Q: What does B3LYP-D4/C-PCM with 12 explicit outer waters give for aqueous [Ru(NH3)(OH)(H2O)4]²⁺ (octahedral, doublet)?
A: The average Ru–NH3 bond length is 2.085 angstrom, the mean bond length ⟨Ru–OH⟩ is 1.957 angstrom, the average Ru–OH₂ bond length is 2.105 angstrom, the number of hydrogen bonds donated to outer-sphere water molecules is 10 and the number of HOH···solute hydrogen bonds from the outer waters is 4.